We ran HSE06 on r2SCAN+rVV10 geometries on WS2 (3 ML, layer sequence AbA BcB AbA) (registry given bottom first, anions in caps, applied E_z = D/ε0 with z pointing up, frozen ions) (remark: not checked against measurements) and found that its theoretical electronic band gap with a field of -2 V/nm applied is 1.477 eV, its theoretical electronic band gap with a field of 0 V/nm applied is 1.771 eV and its theoretical electronic band gap with a field of 2 V/nm applied is 1.476 eV.